Task: estimate the AM05 result for HfIn3 (space group I4/mmm) (remark: doubtful: it includes the strain energy of another functional's geometry).
Answer: enthalpy of formation -0.1 eV per atom

Q: What does MACE-MPA-0 (machine-learned potential) give for AgAlO2 (space group P6_3/mmc)?
A: The enthalpy of formation is -2.1 eV per atom.

Q: What does r2SCAN give for Ag3In (space group I4/mmm)?
A: The enthalpy of formation is 0.0 eV per atom.

Q: What does PBEsol give for La2Pd2Cu (space group Cmmm)?
A: The enthalpy of formation is -0.5 eV per atom.

Q: What does r2SCAN give for CaPd2SiP (space group I4mm)?
A: The enthalpy of formation is -0.9 eV per atom.

Task: estimate the SCAN result for D022 TiAl3 (remark: doubtful: it includes the strain energy of another functional's geometry).
Answer: enthalpy of formation -0.4 eV per atom
Measurements on TiAl3 (I4/mmm) find a formation enthalpy of -142.3 kJ/mol (γ).

Q: What does r2SCAN give for GeZrO3 (space group R3m)?
A: The enthalpy of formation is -2.7 eV per atom.

Q: What does PBEsol give for Sr2CuBi (space group Fm-3m)?
A: The enthalpy of formation is -0.5 eV per atom.

Q: What does vdW-DF-cx give for AgAuIn4 (space group P4/nbm) (1 + 1 superlattice) (remark: doubtful: it includes the strain energy of another functional's geometry)?
A: The enthalpy of formation is -0.1 eV per atom.

Q: What does r2SCAN give for TaMoCoRh (space group Pmmm)?
A: The enthalpy of formation is -0.1 eV per atom.

Task: estimate the vdW-DF-C09 result for Ni2Al (space group I4/mcm) (remark: doubtful: it includes the strain energy of another functional's geometry).
Answer: enthalpy of formation -0.2 eV per atom

Task: estimate the r2SCAN result for NiPtGe4 (space group P2_12_12) (superlattice period 2 + 2).
Answer: enthalpy of formation -0.2 eV per atom

Task: estimate the PET-OMat-S (machine-learned potential) result for ordered ScTe0.5Se0.5 (space group R3m).
Answer: enthalpy of formation -1.4 eV per atom

Task: estimate the HSE06 result for MgAl2Se2S2 (space group C2) (1 + 1 superlattice).
Answer: enthalpy of formation -1.2 eV per atom

Q: What does r2SCAN give for ordered Cd0.5Hg0.5Se0.5S0.5 (space group P3m1) (superlattice period 3 + 3)?
A: The enthalpy of formation is -0.4 eV per atom.

Task: estimate the MS1 result for VB (space group Pnma) (remark: doubtful: it includes the strain energy of another functional's geometry).
Answer: enthalpy of formation -0.8 eV per atom
In experiments on VB (Cmcm), the formation enthalpy is -138.49 kJ/mol, or -0.71768 eV/atom (298 K).

Task: estimate the PBEsol result for LaYTa2O8 (space group P2/c) (superlattice period 2 + 2).
Answer: enthalpy of formation -3.3 eV per atom

Q: What does mBEEF give for Ag2SiTeSe2 (space group Cmc2_1) (remark: doubtful: it includes the strain energy of another functional's geometry)?
A: The enthalpy of formation is -0.2 eV per atom.

Q: What does MS-B86bl give for OsRuN4 (space group P2/m) (1 + 1 superlattice)?
A: The enthalpy of formation is 0.7 eV per atom.

Q: What does HSE06 give for Hf2Pd2Ni2ZnGa (space group P-4m2) (superlattice period 1 + 1) (remark: doubtful: it includes the strain energy of another functional's geometry)?
A: The enthalpy of formation is -0.6 eV per atom.

Q: What does PBEsol+D3 give for Al2SeSBr2 (space group Pm) (remark: doubtful: it includes the strain energy of another functional's geometry)?
A: The enthalpy of formation is -1.1 eV per atom.

Task: estimate the PET-OMAD-S (machine-learned potential) result for AlGaSnBi2 (space group P4/mmm) (superlattice period 2 + 2).
Answer: enthalpy of formation 0.1 eV per atom

Task: estimate the PET-OMat-S (machine-learned potential) result for ScCo2AlGa (space group Cmme) (superlattice period 2 + 2).
Answer: enthalpy of formation -0.3 eV per atom

Task: estimate the SevenNet-0 (machine-learned potential) result for Ti4SnSb (space group P-6m2) (1 + 1 superlattice).
Answer: enthalpy of formation -0.4 eV per atom

Task: estimate the r²SCAN-L result for ordered WSi0.5Ge1.5 (space group Amm2).
Answer: enthalpy of formation 0.1 eV per atom

Task: estimate the PBEsol result for Rh3Mg2In (space group P4/mmm).
Answer: enthalpy of formation -0.4 eV per atom

Q: What does PBEsol give for LaGdTa2O8 (space group P-1) (superlattice period 2 + 2)?
A: The enthalpy of formation is -3.3 eV per atom.

Task: estimate the rVV10 result for an isolated sheet of ErHCl.
Answer: enthalpy of formation -1.6 eV per atom

Task: estimate the SevenNet-0 (machine-learned potential) result for Co2NiCuAl2In2 (space group Pmm2) (superlattice period 1 + 1).
Answer: enthalpy of formation -0.2 eV per atom

Q: What does r2SCAN give for VPdPt (space group Pmmn) (superlattice period 2 + 2)?
A: The enthalpy of formation is -0.5 eV per atom.

Task: estimate the r2SCAN result for YZn2AlGa (space group Pma2) (superlattice period 2 + 2).
Answer: enthalpy of formation -0.5 eV per atom

Q: What does PBEsol give for SrLiSbTe3 (space group P2_1/m)?
A: The enthalpy of formation is -0.8 eV per atom.